Ti substituting for Sc at the Σ5 (310)[001] symmetric tilt grain boundary in L12 Al3Sc, solute coverage of 0.95 nm⁻²
functional: r²SCAN + Landauer transport
remark: this method missed its lab check on pure metals' clean boundaries; may not be converged
ΔγGB (specific resistance change from the clean GB): -0.040 fΩ m²
specific resistance: 1.75 fΩ m²
average electron reflection coefficient: 50.4 %
Landauer conductance per unit area: 0.2872 ×10¹⁵ S/m²

reaction Mo(PhMe)2* → Mo(PhMe)* + PhMe* on Mo(110)
functional: harmonic transition-state theory on optB88-vdW//rev-vdW-DF2
remark: the same calculation in rev-vdW-DF2 missed its lab check on barriers; the path may rise further; only an estimate, as no saddle converged
log10 of the forward rate coefficient in s⁻¹ at 200 °C: 0.0
log10 of the forward rate coefficient in s⁻¹ at 300 °C: 2.1
log10 of the forward rate coefficient in s⁻¹ at 400 °C: 3.5
log10(k_rev/s⁻¹) at 300 °C, per site at unit coverages: -25.7
log10 of the reaction probability per incident gas molecule at 300 °C: 0.0

4H-SiC substrate with its polar faces covered by nitrided SiO2, O atom (bonded to 2 Si at 1.62 to 1.63 Å with an angle of 124°; 0.9 Å into the amorphous SiO2 from the interface at the Si face (0001) of 4H-SiC) in a stack
functional: r²SCAN ΔSCF on HSE06 geometries
remark: atoms' shifts narrowly missed their lab check; one small model of the interface
ΔBE(O 1s) vs. the amorphous SiO2 interior mean: -0.79 eV

second intermediate in the aqueous cleavage of the B-O bond of B(OH)2-OSi(OH)3 (a cluster model of borosilicate glass) by water (helped by acetic acid), 3 further explicit waters, etchant at 1 mol/L, associative path; at this point: adduct
functional: ωB97M-V/SMD//B3LYP-D4
B-O Wiberg bond order (bond to the leaving group): 0.42
charge of the central B in Knizia's intrinsic atomic orbital scheme: 0.90 e
partial charge on the leaving oxygen from intrinsic atomic orbital analysis: -0.80 e

gaseous MoCp(CO)3, name: tricarbonyl(cyclopentadienyl)molybdenum
functional: B2GP-PLYP-D3(BJ)//ωB97X-D3(BJ)
IE_v: 7.82 eV

antiparallel bilayer of PtSe2 with its upper layer shifted 5/12 of the cell's long diagonal from AbC CbA stacking, sites lettered from the bottom, anions in capitals, AbC AcB is at 1/3
functional: r²SCAN+rVV10
remark: not checked against measurements
energy measured from that of the AbC AcB stacking sequence: 14.57 meV per unit cell
vdW gap d_vdW (atomic plane to atomic plane): 3.062 angstrom
electrostatic potential step Δφ across the slab (vacuum above minus below): 51.2 mV

the reaction (Cp)* → cyclo[CCHCHCHCH]* + H* on Si-terminated NbSi2(10-12)
functional: harmonic transition-state theory on RPBE//rev-vdW-DF2
log10 of the forward rate coefficient in s⁻¹ at 200 °C: 5.7
log10 of the forward rate coefficient in s⁻¹ at 300 °C: 7.1
log10 of the forward rate coefficient in s⁻¹ at 400 °C: 8.1

bare tungsten(110), reaction SiMe2(C2H4CF3)(NMe2) → SiC6H13NF3* + CH3* (SiMe2(C2H4CF3)(NMe2) = (dimethylamino)dimethyl(3,3,3-trifluoropropyl)silane), 1.13 nm² supercell
functional: RPBE//r²SCAN+rVV10
remark: not checked against measurements
annealed-surface reaction energy, separated reactants to adsorbed products: -0.50 eV